DFT results

formula & symmetry & case & functional & spin-up minus spin-down electron count in the atom's Voronoi cell [electrons] \\
\hline
diamond cubic silicon & Fd-3m, #227 & complex of a Fe interstitial defect and an Al substitutional (Fe$_\text{i}$–Al$_\text{Si}$), charge +1, spin 2, about Cs symmetry, nucleus: Fe with 1 Al at 2.45 Å and 9 Si at 2.47 to 2.90 Å, part of the defect and with the most spin & DD-PBE0 on HSE06 geometries & 2.769 \\